Computed values

Task: estimate the r²SCAN result for Sc7Hf in Immm.
Answer: Sc-3d N(EF) per eV per Sc atom 0.91 and Hf-5d N(EF) per eV per Hf atom 1.21

Task: estimate the r²SCAN result for tetragonal YSc2AgO in P4/mmm, tetragonal.
Answer: Y-4d N(EF) per eV per Y atom 1.01, Sc-3d N(EF) per eV per Sc atom 1.28, Ag-4d N(EF) per eV per Ag atom 0.086 and O-2p N(EF) per eV per O atom 0.011

Task: estimate the r²SCAN result for orthorhombic Mn3Rh4Cu in Pmmm, orthorhombic.
Answer: Mn-3d N(EF) per eV per Mn atom 0.65, Rh-4d N(EF) per eV per Rh atom 1.19 and Cu-3d N(EF) per eV per Cu atom 0.62

Task: estimate the r²SCAN result for orthorhombic Zr2Ti2In3 in Cmmm, orthorhombic.
Answer: Zr-4d N(EF) per eV per Zr atom 0.82, Ti-3d N(EF) per eV per Ti atom 0.62, In-5s N(EF) per eV per In atom 0.009 and In-5p N(EF) per eV per In atom 0.14